YZnSn2, thin (100)-oriented layer, approximately 9 Å thick, with Ge on the outermost Sn sites; SG4; electron work function 3.78 eV
Sc3SnO in P4/mbm; r2SCAN+rVV10; formation enthalpy -1.70 eV per atom
MgCd2Zn2S5(010) surface in Cm, 3.9 Å thick film; r2SCAN+D4; γ_surf 0.53 J m-2
Ca2Ir4ZnP3 in P-4m2, neutral Zn antisite on the P site (Zn(P)) (5-fold site), 30-atom supercell, elemental reference states; SG4 (remark: doubtful: it includes the strain energy of another functional's geometry); defect formation enthalpy ΔHf 1.45 eV
PdAu6In2 in C2/m; DFT-r2SCAN; cell parameter a 9.659 angstrom; lattice parameter b 4.159 angstrom; c-axis length 8.654 angstrom; density ρ 15.65 g cm⁻³; avg. NN distance rNN 2.856 angstrom; interaxial angle β in the conventional cell 112.1 °
Cu5Al4(110) surface in I4/mmm, 16.7 Å thick film; DFT-HSE06; computed E_gap 0.00 eV
La2Rh2Au(100) surface in P4/mbm, 3.7 Å thick film; DFT-r2SCAN; γ_surf 1.04 J m-2
Pb6SnS7 in R-3, S-site As (As(S)) (next to 6 Pb), substituted fraction x = 1/28; DFT-r2SCAN; cell parameter a 11.13 angstrom; c-axis length 10.29 angstrom; ⟨dNN⟩ (dopant site, 6-fold coordination) 2.937 angstrom; per-atom volume change ΔV/V0 -0.379 %
Fe3Ge in Pm-3n, neutral Fe antisite on the Ge site (Fe(Ge)), supercell of 32 atoms; DFT-r2SCAN; D(E) averaged from about 0.4 eV below to about 0.4 eV above EF 0.511 states/eV per atom; electron spin polarization in an energy window around EF -28.08 %; net μ_spin per cell 66.46 μB; largest on-site spin moment 2.952 μB
Sc2TiVO6 in R3; DFT-PBEsol (remark: not the ground state); Voigt–Reuss–Hill shear modulus 82.04 GPa; isotropic Young's modulus in the Voigt–Reuss–Hill (VRH) scheme 216.4 GPa; C11 324.5 GPa; C12 175.2 GPa
ordered Cd0.8Zn0.2Te in Cm; bond-order (force field); Voigt–Reuss–Hill shear modulus 17.87 GPa; isotropic Young's modulus in the Voigt–Reuss–Hill (VRH) scheme 46.68 GPa; νH 0.306; longitudinal acoustic velocity (polycrystalline average) 3.302 km/s; S-wave velocity of the polycrystalline material 1.744 km/s; θD from the mean sound velocity 181.7 K
LaRh2Si2 in Fmmm; DFT-r2SCAN; volume 17.6 Å³ per atom
Y4Rh3Au in P4/mmm, neutral Au vacancy (V(Au)), supercell of 32 atoms; DFT-HSE06; D(E) averaged from about 0.4 eV below to about 0.4 eV above EF 0.465 states/eV per atom
MnCo4Al5(110) surface in P4/mmm, 4.0 Å thick film; DFT-PBEsol; electron work function 4.74 eV
In2GaAlP4 in P3m1, neutral Al antisite on the In site (Al(In)) (site 1 of 2), supercell of 32 atoms; DFT-PBEsol; computed widest DOS gap near the Fermi level EF 0.855 eV; computed gap between the highest occupied and lowest unoccupied levels 0.855 eV; vs measured: undoped Al0.25Ga0.25In0.5P (alloy, F-43m): band gap = 2.25 eV (disordered alloy, at direct-indirect crossover composition)
ScZrNi4Ga2 in Amm2; BEEF-vdW; D(E) averaged from about 0.4 eV below to about 0.4 eV above EF 0.638 states/eV per atom